Calculated properties

At the DFT (PBEsol) level, MgNa2SnS4 [I-4] (on the lattice of MgNa2SnSe4) shows a bulk modulus of 15 GPa.
At the DFT (PBEsol) level, TiNiSi-type MnCoSi (+3% biaxial strain in the (001) plane) shows a longest distance from Si to its first shell of neighbours of 2.570 Å and a strain normal to the (001) plane of -2.260 %.
At the BEEF-vdW level, BaCaAg2As2 [P-3m1] (+1.5% uniaxial strain along [11-20]) shows a volume of 26.1 Å³/atom.
At the HSE06 hybrid DFT level, B4SbAsP2 [Pm] (+3% shear strain between [010] and [001]) shows a theoretical smallest direct gap of 1.260 eV, a hole mass (harmonic mean over directions) of 0.319 m_e, an energy relative to the unstrained cell of 4.287 meV/atom and a shear stress of 3.399 GPa.
At the DFT-LDA level, ScNiBi2 [P4/nmm] (at 1.5 GPa) shows a density of states within about 0.2 eV of the Fermi level of 0.631 states/eV per atom.
At the DFT (PBEsol) level, In5Ga2PSb6 [R3m] (+2% biaxial strain in the (0001) plane) shows a volume of 32.4 Å³/atom.
According to HSE06 hybrid DFT, Na3VTe4 [R3m] has a theoretical smallest direct gap of 0.890 eV and a hole mass (harmonic mean over directions) of 0.414 m_e.
According to PBEsol+DMFT, α-Sr2VO4 has a largest lasting moment of a d shell in the paramagnet of 0.688 μB, a largest instantaneous moment of a d shell of 1.577 μB and a mass enhancement of the quasiparticles of 2.157.
According to r2SCAN meta-GGA, NiAuSn [F-43m] has a theoretical band gap of 0.00 eV.
At the SOGGA11 level, Ti8Ir [I4/mmm] (at 12 GPa) shows a density of states within about 0.2 eV of the Fermi level of 1.741 states/eV per atom.
At the HSE06 hybrid DFT level, LiLa2AgO2S2 [P-4m2] shows a volume of 18.2 Å³/atom.
At the r2SCAN+rVV10 level, HgB2C8N8 [P-3m1] (at 1 GPa) (remark: doubtful) shows a hole mass (harmonic mean over directions) of 3.858 m_e.
At the HISS+SOC level, GaBNAs [Cmm2] shows a theoretical band gap of 1.16 eV.
At the DFT-LDA level, NaInAs [P-1] shows a theoretical band gap of 0.00 eV.
According to DFT (PBEsol), Li4In2Al2Se3S5 [P1] (+1% biaxial strain in the (100) plane) has a hole mass (harmonic mean over directions) of 0.613 m_e, an energy relative to the unstrained cell of 0.995 meV/atom and a mean in-plane stress, positive in tension of 0.794 GPa.
According to r2SCAN+SOC, Sc3Ir2Mg3 [P-62m] has a density of states within about 0.2 eV of the Fermi level of 0.603 states/eV per atom.
According to LAK, CrNbF6 [P4/mmm] (no spin) (remark: doubtful: it includes the strain energy of another functional's geometry) has an energy relative to the ferromagnetic start of 3287 meV per Cr atom.
At the vdW-DF3-opt2 level, Cu2V2Se3S3 [Pm] shows a volume of 17.7 Å³/atom.
At the r2SCAN meta-GGA level, NaLiZnTe2 [P3m1] shows a hole mass (harmonic mean over directions) of 0.460 m_e.
According to r2SCAN meta-GGA, Ti5W4Ir [P4/mmm] has a lowest optical phonon at the zone centre (negative if imaginary) of 45.65 cm⁻¹.
At the r2SCAN0 level, AuZnInSe3 [P1] shows a theoretical band gap of 0.95 eV.
According to DFT (PBEsol), Ir4CuAuZn6 [C2/m] (C2/m order) has a volume of 13.5 Å³/atom.
According to MACE-MPA-0 (machine-learned potential), RhCo3Ni2 [Amm2] (+2.4% biaxial strain in the (001) plane, other dimensions held) has an energy relative to the unstrained cell of 18.55 meV/atom and a mean in-plane stress, positive in tension of 10.01 GPa.
At the SevenNet-l3i5 (machine-learned potential) level, Mn2ReAl5 [Amm2] shows a formation energy of -0.24 eV/atom.
According to DFT (PBEsol), CaSO4 [I41/a] has an electron effective mass of 1.14 m_e.
At the GAM level, Ca3Y [Cmmm] (at 2 GPa) shows a density of states within about 0.2 eV of the Fermi level of 1.747 states/eV per atom and a mean Fermi velocity of 1.786 10⁵ m/s.
At the optPBE-vdW level, UIrAl [P-62m] (remark: doubtful: it includes the strain energy of another functional's geometry) shows a formation energy of -0.70 eV/atom.
At the r2SCAN meta-GGA level, V3NbMn2 [P4/mmm] shows a bulk modulus of 221 GPa.
According to vdW-DF2, Ba3ZnSe4 [R-3c] (+1.6% uniaxial strain along [0001], other dimensions held) has a theoretical band gap of 2.17 eV.
At the r2SCAN meta-GGA level, ReCo2Si [Fm-3m] shows a density of states within about 0.2 eV of the Fermi level of 0.392 states/eV per atom, a mean Fermi velocity of 4.942 10⁵ m/s, a spin polarisation near the Fermi level of 46.97 % and a largest spin moment on one atom of 1.681 μB.
At the r2SCAN meta-GGA level, As3Cl14Br [I4/m] shows a formation energy of -0.57 eV/atom.
According to r2SCAN meta-GGA, MoPt3Ni [C2/c] has a lattice constant a of 4.717 Å, a lattice constant b of 13.76 Å, a lattice constant c of 4.701 Å, a density of 17.09 g/cm³, a mean distance to the nearest neighbour of 2.692 Å and a β of the conventional cell of 109.6 °.